First-principles data

According to r2SCAN and PBEsol+U, MnSe5Zn4 (Cm) has a highest polar LO phonon frequency of 249 cm⁻¹.
According to r2SCAN+rVV10, AsBaCaMgSb (Cmc2_1) (600 K) has a third- to second-order force ratio F3/F2 in percent at classical thermal displacements of 26, a four-phonon scattering as a percentage of all scattering of heat-carrying phonons of 11 and a percentage of κ_lat carried by phonon coherences of 11.
According to r2SCAN+SOC, holes in Ca3As2P (P-62m) (remark: The undoped crystal's own electrons and holes change the coefficient by 10 μV/K or more up to 10¹⁹ per cm³ at 300 K, up to 10²⁰ at 600 K and up to 10²⁰ at 900 K, and the second set's often at heavier doping and lower temperature too. Those values, of which some even have their sign reversed, hang on the gap, and on giving electrons and holes the same relaxation time. r2SCAN usually makes a gap too narrow. HSE06 gives these bands a gap of 0.37 eV) has a S at carrier concentration 1e+18 cm⁻³ and T = 900 K of -152 μV K⁻¹, a S at carrier concentration 1e+19 cm⁻³ and T = 900 K of -136 μV K⁻¹, a S at carrier concentration 1e+20 cm⁻³ and T = 900 K of 49 μV K⁻¹ and a S at carrier concentration 1e+21 cm⁻³ and T = 900 K of 79 μV K⁻¹.
At the r2SCAN+U and HSE06 level, FeO3Rb3 (C2/m) shows a total (electronic + ionic) dielectric constant of 9.2.
According to r2SCAN+rVV10 and r2SCAN, Cl2NbS2 (C2/m) has a Raman shift Δν̃ of the most intense peak of 599 cm⁻¹, a percentage share of the strongest Raman line in the spectrum's area of 38, a scattering efficiency per unit path length and solid angle of the strongest Raman peak of 1200 ×10⁻⁹ per cm per sr, a Raman efficiency summed over all modes of 3000 ×10⁻⁹ per cm per sr and an average electronic contribution to the dielectric constant of 5.14.
According to r2SCAN meta-GGA, OZnZr3 (Cmcm) has a ħΩ_p of 3.5 eV, an rms Fermi velocity of 0.36 ×10⁶ m/s, a N(EF) for both spins of 0.60 per eV per atom, a λep of 0.50, a transport electron-phonon coupling constant of 0.58 and a phonon energy ħω where cumulative λtr(ω) reaches λtr/2 of 17 meV.
According to r2SCAN+rVV10, AgClO4Pb4 (P4/n) (300 K) has a phonon frequency at 50% of cumulative κ_lat (grain size 100 nm) of 25 cm⁻¹ and a phonon frequency at 90% of cumulative κ_lat (grain size 100 nm) of 74 cm⁻¹.
According to r2SCAN+rVV10, Pd(NO3)2 (P21/c) has a ΔHf of -0.35 eV atom⁻¹. As measured, Pd(NO3)2 (phase not stated) has a formation enthalpy of -272 kJ/mol, or -0.313 eV/atom (298 K, anhydrous).
At the r2SCAN and r2SCAN+rVV10 level, AgInTeSe (Cc) shows a high-frequency dielectric constant of 9.18, a lattice contribution to the permittivity ε_latt of 2.75, a refractive index of 3.03, a birefringence of 0.067, an optical reflectivity at photon energies below Eg of 0.254 and a clamped-ion polarisability of 21.2 Å³ per formula unit.
At the r2SCAN+U level, CoNi2O6Te (R3) shows a vibrational free energy at 50 K of 69 meV/atom, a vibrational free energy at 100 K of 68 meV/atom, a vibrational free energy at 200 K of 60 meV/atom, a vibrational free energy at 298 K of 46 meV/atom, a vibrational free energy at 600 K of -34 meV/atom and a vibrational free energy at 1000 K of -195 meV/atom.
At the r2SCAN meta-GGA level, C3Ca3IrN3 (P6_3/m) shows a wavenumber of the most intense infrared band of 1751 cm⁻¹, an integrated IR intensity (strongest peak) of 7342 km/mol, a combined IR intensity of all vibrational modes of 11067 km/mol and a highest polar LO phonon frequency of 1808 cm⁻¹.
According to HSE06+SOC, CB electrons in ordered Ba0.75Ca0.25O (Amm2) has a S at carrier concentration 1e+18 cm⁻³ and T = 300 K of -466 μV K⁻¹, a S at carrier concentration 1e+19 cm⁻³ and T = 300 K of -273 μV K⁻¹, a S at carrier concentration 1e+20 cm⁻³ and T = 300 K of -112 μV K⁻¹ and a S at carrier concentration 1e+21 cm⁻³ and T = 300 K of -47 μV K⁻¹.